First-principles data

With HSE, we obtain for CuSbTeS (P3m1, trigonal) a volume of 25 A^3/atom.

With r²SCAN+rVV10, we obtain for La2Ge2Te (R-3m, rhombohedral) a volume of 28 A^3/atom.

With r²SCAN, we obtain for Co4ZrLu (F-43m, cubic) a volume of 14 A^3/atom.

Calculations on Pd7Mg5Li17Ge7Te4 (R3m, rhombohedral) with r²SCAN+rVV10 yield a volume of 17 A^3/atom.